Relaxed structures from a DFT study of the aqueous equilibrium [Pd(C2O4)(H2O)2] + C2O4²⁻ ⇌ [Pd(C2O4)2]²⁻ + 2 H2O; ligand, in any protonation state: oxalate

They can include metastable forms and fragments. Learned potentials proposed many of the starting structures.

A dissolved species (4 C, 8 O and 1 Pd atoms, charge -2, singlet), relaxed in B3LYP-D4 in a continuum of water:
13
pbc="F F F"
Pd 0 0 0
O 1.922 0.384 0.509
C 2.156 1.625 0.777
O 3.249 2.072 1.112
C 0.921 2.573 0.649
O -0.179 1.994 0.3
O 1.036 3.775 0.873
O 0.179 -1.994 -0.298
C -0.921 -2.573 -0.649
O -1.036 -3.775 -0.874
C -2.155 -1.625 -0.778
O -1.921 -0.383 -0.511
O -3.249 -2.072 -1.112

A dissolved species with 12 outer waters (4 C, 24 H, 20 O and 1 Pd atoms, charge -2, singlet), relaxed in B3LYP-D4 in a continuum of water:
49
pbc="F F F"
Pd -0.16 -1.025 0.011
O 1.633 -0.428 0.746
C 1.616 0.744 1.278
O 2.599 1.299 1.77
C 0.233 1.457 1.269
O -0.724 0.772 0.737
O 0.114 2.585 1.739
O 0.38 -2.834 -0.713
C -0.573 -3.478 -1.3
O -0.455 -4.583 -1.824
C -1.948 -2.747 -1.307
O -1.948 -1.584 -0.743
O -2.931 -3.273 -1.819
O 5.619 3.91 1.727
H 4.698 3.976 2.082
H 5.622 4.471 0.936
O -5.063 0.505 -0.693
H -5.766 1.123 -0.942
H -4.339 0.631 -1.365
O 5.359 1.171 1.068
H 4.413 1.06 1.287
H 5.527 2.12 1.26
O -2.319 3.732 0.883
H -2.898 2.967 1.105
H -1.455 3.454 1.257
O 3.075 3.832 2.777
H 2.758 2.969 2.427
H 2.439 4.485 2.447
O -5.502 -2.251 -1.11
H -5.393 -1.288 -0.952
H -4.61 -2.559 -1.368
O -3.453 1.248 1.465
H -4.051 0.973 0.733
H -2.56 0.957 1.191
O 2.012 -5.919 -1.948
H 2.47 -5.629 -2.751
H 1.152 -5.441 -1.962
O -1.644 2.99 -1.687
H -1.92 3.313 -0.792
H -1.93 3.681 -2.304
O 4.029 -1.989 0.524
H 3.263 -1.389 0.617
H 3.614 -2.874 0.425
O -2.909 0.622 -2.299
H -2.419 1.447 -2.061
H -2.472 -0.1 -1.807
O 2.512 -4.341 0.329
H 1.741 -3.792 0.078
H 2.566 -4.969 -0.424

A dissolved species with 12 outer waters (4 C, 24 H, 20 O and 1 Pd atoms, charge -2, singlet), relaxed in B3LYP-D4 in a continuum of water:
49
pbc="F F F"
Pd 0.438 -0.303 0.592
O 2.289 0.511 0.563
C 2.377 1.639 1.174
O 3.408 2.305 1.273
C 1.057 2.154 1.82
O 0.041 1.362 1.675
O 1.014 3.224 2.415
O 0.806 -1.928 -0.563
C -0.251 -2.586 -0.873
O -0.279 -3.537 -1.661
C -1.562 -2.113 -0.183
O -1.415 -1.102 0.609
O -2.632 -2.67 -0.398
O 5.667 1.222 0.102
H 6.373 1.877 0.208
H 4.877 1.624 0.536
O -2.775 -0.393 -3.327
H -3.3 -0.323 -2.497
H -2.573 -1.35 -3.432
O 4.966 0.784 -2.544
H 5.623 1.238 -3.092
H 5.247 0.965 -1.616
O -3.458 -0.581 2.426
H -4.099 0.004 1.994
H -2.793 -0.776 1.728
O -0.849 1.356 -2.295
H -1.314 1.603 -1.47
H -1.45 0.699 -2.714
O 0.03 -1.715 3.997
H 0.186 -1.883 3.055
H -0.507 -0.887 4.008
O 2.06 -4.2 -3.053
H 1.789 -4.909 -3.655
H 1.243 -3.97 -2.557
O -2.162 -3.103 -3.73
H -2.956 -3.647 -3.609
H -1.572 -3.36 -2.992
O 2.962 5.192 2.879
H 2.353 4.451 2.671
H 3.82 4.897 2.539
O -1.495 0.628 3.946
H -2.287 0.266 3.484
H -0.983 1.042 3.224
O -4.079 -0.045 -0.854
H -3.829 -0.909 -0.48
H -3.46 0.594 -0.439
O -2.295 1.948 0.111
H -1.601 1.863 0.794
H -2.651 2.843 0.213
